Computed values

Nb32Ge15C (space group Cm) by r2SCAN -> magnetic moment 0.0 μB per atom
CsYSc2Te4 (space group #160) by r2SCAN -> magnetic moment 0.0 μB per atom
ZnV2O6 (zinc metavanadate) (space group #68) by r2SCAN+rVV10 -> magnetic moment 0.0 μB per atom
SrNiGa2Ge (space group #107) by r2SCAN -> magnetic moment 0.0 μB per atom
KCuPtS3 (space group #12) by r2SCAN -> magnetic moment 0.0 μB per atom
Bi10MnTe7 (space group #156) by r2SCAN+rVV10 (remark: the magnetic order is undecided) -> magnetic moment 0.3 μB per atom
ZrMn6AlSn5 (space group P-6m2) by r2SCAN -> magnetic moment 0.0 μB per atom
GeSe2 (germanium diselenide) (space group #43) by r2SCAN+rVV10 -> magnetic moment 0.0 μB per atom
Ti3PtAuC2 (space group P2/m) by revTPSS -> magnetic moment 0.0 μB per atom
InHf4Sn2N3 (space group #166) by r2SCAN -> magnetic moment 0.0 μB per atom
La7Au3 (space group #186) by r2SCAN (remark: the magnetic order is undecided) -> magnetic moment 0.1 μB per atom
Tl3Ga5O12 (space group P21) by r2SCAN -> magnetic moment 0.0 μB per atom
CaPb2WO6 (space group #14) by r2SCAN+rVV10 -> magnetic moment 0.0 μB per atom
KNa2In(PO4)2 (space group #147) by r2SCAN+rVV10 -> magnetic moment 0.0 μB per atom
Cu2InAlSe3S (space group #1) by r2SCAN -> magnetic moment 0.0 μB per atom
SrLa12Sn2TcO24 (space group #2) by r2SCAN (remark: the magnetic order is undecided) -> magnetic moment 0.1 μB per atom
Bi2Mg8O11 (space group #2) by HSE06 -> magnetic moment 0.0 μB per atom
SnGe3(SeO3)8 (space group P-1) by r2SCAN+rVV10 -> magnetic moment 0.0 μB per atom
CaTiO3 (space group R3c) by HSE06 -> magnetic moment 0.0 μB per atom
CdAl2O4 (cadmium aluminate) (space group #160) by r2SCAN -> magnetic moment 0.0 μB per atom
CaZnWO5 (space group P21/c) by r2SCAN -> magnetic moment 0.0 μB per atom
RhSn12Ge2SbO32 (space group Fmmm) by HSE06 -> magnetic moment 0.0 μB per atom
L21 MgNi2Sb by r2SCAN -> magnetic moment 0.0 μB per atom
BiSbTe4 (space group P2/m) by r2SCAN+rVV10 -> magnetic moment 0.0 μB per atom